Calculated properties

We ran PET-MAD-S 1.6 (machine-learned potential) on W₈Pd [I4/mmm, tetragonal] (remark: without LO-TO splitting) and found that its highest-frequency Γ mode without LO–TO splitting is 210 cm-1.

We ran r2SCAN meta-GGA on Mg₂LaZnP₃ [P6₃/mmc, hexagonal] (remark: without LO-TO splitting) and found that its highest-frequency Γ mode without LO–TO splitting is 423 cm-1.

When NaLiTa₂S₄ [P3̄m1, trigonal] is calculated with HSE06 hybrid DFT (remark: without LO-TO splitting), the highest-frequency Γ mode without LO–TO splitting is 435 cm-1.

When Ti₄O₂PSe [P6̄m2, hexagonal] is calculated with MACE-MPA-0 (machine-learned potential) (remark: without LO-TO splitting), the highest-frequency Γ mode without LO–TO splitting is 348 cm-1.